Calculated properties

With DFT-PBEsol, we obtain for HfPt7 in I4/mmm (remark: without LO-TO splitting) a highest optical phonon frequency at Γ of 183 1/cm. Calculations on TaCo2Ni in R-3m with MACE-MPA-0 (machine-learned potential) (remark: without LO-TO splitting) yield a highest optical phonon frequency at Γ of 271 1/cm. With DFT-PBEsol, we obtain for MgK2GeS4 in No. 5 (remark: without LO-TO splitting) a highest optical phonon frequency at Γ of 393 1/cm. With PET-OMAD-S (machine-learned potential), we obtain for Pd2AuZn6 in P-62m (remark: without LO-TO splitting) a highest optical phonon frequency at Γ of 205 1/cm.